Simulation summary

Within r²SCAN+rVV10, the etch step (*O)2Si(OH)2 + HCl(g) → (*O)2SiCl(OH) + H2O(g) (HCl replacing OH) on SiO2(0001) (α-quartz) with a surface hydroxyl density of 9.7 nm⁻² in the form of geminal silanols (1.44 nm² cell) (remark: the saddle may be that of another motion) is found to have a transition-state Bader charge of the reacting Si atom of 3.28 e, a transition-state Bader charge of the reacting O atom of -1.26 e, a transition-state Bader charge of the reacting Cl atom of -0.77 e and a transition-state Bader charge of the reacting H atom of 0.61 e.